First-principles data

Task: estimate the r2SCAN+rVV10 result for a cubic-derived (Fm-3m) HfO2 (111) film with 5 layers of metal ions and vacuum on both sides (at -3% biaxial strain, bare, held to its symmetry) (remark: the same calculation in HSE06 missed its lab check; keeps its phase only while its symmetry is held; the k-mesh can miss a band edge).
Answer: IP (bulk VBM, average of both sides) 7.47 eV

Task: estimate the one-shot HSE06 on r2SCAN+rVV10 orbitals and geometries result for an m-Hf0.5Zr0.5O2 (111) slab in vacuum (P21/c, 5 cation layers) (alternating Hf/Zr layers, coverage of 4 HF per 49 Å² surface cell on each side) (remark: not checked against measurements; sensitive to the arrangement of H; the k-mesh can miss a band edge).
Answer: ionisation energy I measured to the upper of the slab's two vacuum levels 8.30 eV, ionisation potential referenced to the lower of the two faces' vacuum levels 8.25 eV, electron affinity of the surface with the higher vacuum level 2.71 eV, electron affinity (EA) on the lower-vacuum-level side 2.65 eV and calculated Eg (counting any surface states) 5.6 eV

Q: What does r2SCAN+rVV10 give for an m-ZrO2 (110) slab in vacuum (P21/c, 8 cation layers) (added O coverage of 1 per 39 Å² on each face, bound as peroxide) (remark: the same calculation in HSE06 missed its lab check; the k-mesh can miss a band edge)?
A: The IP (bulk VBM, average of both sides) is 6.57 eV.

Task: estimate the r2SCAN+rVV10 result for an unsupported (100) nanosheet of 8 cation layers taken from the Pbcn polymorph of GeO2 (isostructural with α-PbO2) (pristine surface, indexed using lattice parameters 4.3, 5.3 and 4.8 Å) (remark: not checked against measurements; the k-mesh can miss a band edge).
Answer: ionisation energy I (mean of top and bottom faces) 8.78 eV, depth of the conduction band minimum below the vacuum level, averaged over both faces 6.38 eV and calculated Eg (counting any surface states) 2.4 eV

Task: estimate the one-shot HSE06 on r2SCAN+rVV10 orbitals and geometries result for a free-standing (100) film of 8 cation layers cut from α-PbO2-type (Pbcn) SnO2 (indexed on a 4.7 × 5.7 × 5.2 Å cell, bare) (remark: this method missed its lab check; the k-mesh can miss a band edge).
Answer: IP (bulk VBM, average of both sides) 9.75 eV

Task: estimate the one-shot HSE06 on r2SCAN+rVV10 orbitals and geometries result for a free-standing (01-12) film of 8 cation layers cut from α (corundum, R-3c) Al2O3 (indexed on a 4.8 × 4.8 × 13.0 Å cell, in-plane lattice relaxed, with areas as cut, bare) (remark: not checked against measurements; the k-mesh can miss a band edge).
Answer: ionisation energy I (mean of top and bottom faces) 7.47 eV, depth of the conduction band minimum below the vacuum level, averaged over both faces 1.61 eV and calculated Eg (counting any surface states) 5.9 eV

Q: What does r2SCAN+rVV10 give for a free-standing brookite TiO2 nanosheet with (111) faces and 5 cation layers (pristine surface, indexed using lattice parameters 9.2, 5.4 and 5.1 Å) (remark: the same calculation in HSE06 missed its lab check; the k-mesh can miss a band edge)?
A: The IP (bulk VBM, average of both sides) is 7.62 eV.

Q: What does one-shot HSE06 on r2SCAN+rVV10 orbitals and geometries give for an unsupported w-GaN(0001) film (P6_3mc, 6 cation layers) (2×2 slab, F⁻ on the positive side and H⁺ on the negative side, each at a coverage of 3 per 35 Å²) (remark: this method missed its lab check; sensitive to the arrangement of H; the k-mesh can miss a band edge)?
A: The ionization energy (IE) from the bulk VBM at the face with positive polarization charge is 8.19 eV and the IE from the bulk valence band edge (P⁻ face) is 4.82 eV.